DFT results

ordered Sn0.25Ge0.125Si0.625 in Cm was studied in GFN1-xTB (tight binding), where its bulk modulus B0 equals 52 GPa. Al3NiPt in P3m1 (pressure: 4 GPa) was studied in DFT-LDA, where its V/N equals 14.1 Å3/atom. Within GGA-PBEsol, HfGe2SiO8 in Cmmm is found to have a me* of 0.33 m_e. In4YN5 in I4/m was studied in PET-OMAD-S (machine-learned potential), where its modulus of rigidity (Hill average) equals 94.52 GPa, its polycrystalline Young's modulus (Hill) equals 236.8 GPa, its elastic constant C11 equals 282.0 GPa, its elastic constant C12 equals 103.8 GPa, its elastic constant C13 equals 103.3 GPa and its elastic constant C33 equals 252.2 GPa. Within rVV10, a sheet of TiSeTe (remark: doubtful: it includes the strain energy of another functional's geometry) is found to have a formation energy per atom of -0.75 eV atom⁻¹. MgZnSe2 in R-3m was studied in GGA-PBEsol, where its lowest zone-center optical phonon frequency (negative if imaginary) equals 56.41 cm-1. Within GGA-PBEsol, Hf2TiCN2 in I4mm (-0.5% biaxial strain in the (001) plane) is found to have a V/N of 11.0 Å3/atom. Within optB86b-vdW, a sheet of ZrSSe (remark: doubtful) is found to have an E_vac − E_VBM of 5.97 eV. Within GGA-PBEsol, Ni2Mn2N in Cmmm is found to have a formation energy per atom of -0.20 eV atom⁻¹. Within GGA-PBEsol, HgPbS2 in P-4m2 is found to have a formation energy per atom of -0.20 eV atom⁻¹. Within r²SCAN, Pd2Si in Fm-3m is found to have a DOS within ~0.2 eV of EF of 0.572 states/eV per atom and a mean carrier speed at the Fermi energy of 5.919 10⁵ m/s. Be3Al in P-6m2 was studied in DFT-LDA, where its DOS within ~0.2 eV of EF equals 0.279 states/eV per atom and its mean carrier speed at the Fermi energy equals 8.963 10⁵ m/s. Al2LuLaO6 in P4/mmm was studied in MACE-MPA-0+D3(BJ) (machine-learned potential), where its bulk modulus B0 equals 201 GPa. TiRu2Nb in Fm-3m was studied in GGA-PBE, where its V/N equals 15.3 Å3/atom. Within PBE+D3(BJ), ordered Sn0.5Si0.5O2 in C2221 (+2% (001) biaxial strain) is found to have a theoretical energy band gap of 3.11 eV. NiCrO4 in Cmcm was studied in r²SCAN, where its longest Ni–neighbour distance in the first coordination sphere equals 2.033 Å. PtAs2 in Pnnm (on the lattice of NiAs2) was studied in GGA-PBEsol, where its average nearest-neighbor distance ⟨dNN⟩ equals 2.338 Å and its ⟨dNN⟩ (Pt site, 6-fold coordination) equals 2.376 Å. GeSiO4 in C2221 (+1% uniaxial strain along [001]) was studied in GGA-PBE, where its E_strained − E_unstrained equals 0.050 meV atom⁻¹ and its uniaxial normal stress (compression negative) equals 0.419 GPa. Within AM05, V2ScN2I in P-6m2 is found to have a V/N of 13.7 Å3/atom. Within MACE-MPA-0 (machine-learned potential), Fe4MnTi in P-6m2 is found to have a V/N of 12.2 Å3/atom. Mn2Na2AsP in P4mm was studied in GGA-PBEsol (remark: not the ground state), where its DOS within ~0.2 eV of EF equals 0.572 states/eV per atom, its spin polarization near EF equals -8.75 % and its highest spin magnetic moment among all atomic sites equals 1.558 Bohr magnetons. Al2GaInSc2N6 in C2 (pressure: 16 GPa) was studied in GGA-PBEsol, where its a-axis lattice constant equals 5.232 Å, its lattice constant b equals 8.971 Å, its unit-cell parameter c equals 5.228 Å, its ρ_calc equals 5.940 g cm⁻³, its average nearest-neighbor distance ⟨dNN⟩ equals 2.051 Å and its d_min(Ga–first shell) equals 2.051 Å. Within GGA-PBEsol, Al2InYN4 in P2/m is found to have a bulk modulus B0 of 205 GPa. Within PBE+U, Ni2SrO4 in Pnma is found to have a V/N of 11.1 Å3/atom. A sheet of ZnSnBr6 (+4% biaxial strain in its plane) was studied in RPBE+D3, where its E_strained − E_unstrained equals 13.77 meV atom⁻¹ and its average in-plane stress (tensile positive) equals 1.097 N/m. MgBe4Au3 in R3 was studied in MACE-MPA-0 (machine-learned potential), where its V/N equals 13.1 Å3/atom. Within optB86b-vdW, MoScN3 in P4mm (remark: doubtful) is found to have a DOS within ~0.2 eV of EF of 0.051 states/eV per atom. WNb in Cmmm (under uniaxial strain of +1.5% in the [010] direction) was studied in GGA-PBEsol, where its V/N equals 16.5 Å3/atom. ordered Si0.5Ge0.5 in P-6m2 was studied in GFN1-xTB (tight binding), where its V/N equals 23.2 Å3/atom. Within MACE-MPA-0 (machine-learned potential), CuRh3WTa in R3m is found to have a lowest zone-center optical phonon frequency (negative if imaginary) of -91.23 cm-1. Within HSE06@PBE, Mg2Zn2S3Se in Amm2 is found to have a theoretical energy band gap of 3.10 eV. Pd2NiF6 in Cmce was studied in PBE+U, where its highest spin magnetic moment among all atomic sites equals 1.830 Bohr magnetons.